First-principles data

amorphous MoO3 with 4.1 × 10¹⁴ OH/cm² (model of Mo native oxide), bis(2,4-dimethylpentadienyl)ruthenium adsorbed, 1.46 nm² supercell by r2SCAN+rVV10 (remark: not checked against measurements; a structure isn't fully relaxed; includes a surface proton's move; its electronic state is in doubt; one patch of a glass that a learned potential made) => E_ads of the molecule (negative = bound) -1.65 eV
wz-GaN:Zn,Si with 4.17% Zn and 4.17% Si as percentages of all cation sites, fully relaxed, single Ga44Zn2Si2N48 SQS by DFT (LDA) (remark: the same calculation in r2SCAN+rVV10 missed its lab check) => ε_∞,⊥ 5.62, ion-clamped dielectric constant parallel to c 5.81
amorphous Ga2O3, O atom (bonded to 3 Ga at 1.81 to 2.03 Å), undefected host, quenched structure no. 3 by LAK on r2SCAN geometries (remark: such values missed their lab check; a learned potential made the glass) => C_Q(¹⁷O) 4.49 MHz
perovskite SrTiO3 with 3 Ba for Sr in 4 formula units, lowest arrangement found, (001) film clamped to the lattice of LaNiO3, space group P4mm, pseudocubic axes a ≤ b by DFT-PBEsol (remark: the same calculation in PBEsol on the r2SCAN+rVV10 structure missed its lab check; for one orientation of the dopants) => optical dielectric constant along the a axis 5.94, high-frequency dielectric constant along b 5.94, ε^∞_cc 4.98
the aqueous equilibrium [Pt(H2O)4]²⁺ + C2H3O2⁻ ⇌ [Pt(C2H3O2)(H2O)3]⁺ + H2O, ligand, in any protonation state: acetate by ωB97M-V/SMD//B3LYP-D4 with 12 explicit outer waters plus a DLPNO-CCSD(T) correction found without them (remark: the same calculation in ωB97M-V/SMD missed its lab check; the method's mean absolute error on like measurements is 2.3 log units) => log10 of the stability constant at 25 °C 5.3
amorphous multicomponent oxide with In, Ga and Zn cations in a mole ratio of 4:2:3, O atom (neighbours Ga at 1.87 Å (which has 4 O), Ga at 1.90 Å (4 O), In at 2.23 Å (5 O), In at 2.62 Å (5 O); 2.4 Å from the defect) at an O vacancy holding one H (charge +1; as H on metal; the missing O was bonded to 3 In; nearest metals In at 2.0 Å, In at 2.2 Å, In at 2.2 Å, Ga at 3.0 Å and Zn at 3.1 Å) by HSE06 on r2SCAN geometries (remark: such values missed their lab check; a learned potential made the glass) => C_Q(¹⁷O) 3.30 MHz, electric-field-gradient (EFG) asymmetry η 0.66
gas-phase reaction TiI(NMe2)3 → TiI(NMe2)2 + NMe2 by a collision-limit estimate on ωB97M-V//PBE0-D3(BJ) (remark: not checked against measurements; unsure, as CCSD(T) disagrees) => log10 of the upper limit to the high-pressure-limit rate constant (s⁻¹) at 200 °C -14.0, log10 of the upper limit to the high-pressure-limit rate constant (s⁻¹) at 300 °C -7.9, log10 of the upper limit to the high-pressure-limit rate constant (s⁻¹) at 400 °C -3.7
gas-phase reaction La(OMe)3 + H2O → La(OH)(OMe)2 + MeOH by CCSD(T)//PBE0-D3(BJ) (remark: not checked against measurements; the saddle lies below the separated products; the reactants first form a complex; the barrier from the reactants' complex may be much higher) => one-step enthalpic barrier at 298 K, measured from the isolated reactants -65.4 kJ mol⁻¹
amorphous InGaZnO4 of low density (5.53 g/cm³), Ga atom (with a share of the trapped electrons; neighbours O at 1.86, 1.88 and 2.03 Å; nearest metal Zn at 2.42 Å; 1.43 Å from the defect) at an O vacancy (charge 0; the missing O was bonded to 1 Ga and 2 Zn; nearest metals Ga at 1.4 Å, Zn at 1.8 Å, Ga at 2.9 Å, Zn at 3.1 Å and Ga at 3.8 Å) by r2SCAN ΔSCF (remark: not checked against measurements; a learned potential made the glass) => Ga 2p core-level binding energy shift relative to the Ga average in the defect-free film -0.79 eV
H2 adsorbed on the H-precovered (5.2 nm⁻²), Ni/Si-terminated NiSi(111) surface, surface cell area 1.16 nm² by r2SCAN+rVV10//rev-vdW-DF2 (remark: the same calculation in rev-vdW-DF2 missed its lab check on clean surfaces; the search may have missed a lower arrangement of the layer; it binds differently on the clean surface) => adsorption energy penalty vs. the clean surface (positive = weaker binding) -0.14 eV
gas-phase reaction e + Ta(NH2)4 → NH2⁺ + Ta(NH2)3 + 2e by r2SCAN-D4//ωB97X-D3(BJ) (remark: not checked against measurements) => thermodynamic threshold energy at 0 K 15.02 eV
ferroelectric orthorhombic HfO2, B interstitial (B_{i}) by DFT-HSE06 => d_NN(B–O) at q = +3 1.44 Å, d_NN(B–O) at q = +1 1.44 Å, d_NN(B–O) at q = -1 1.49 Å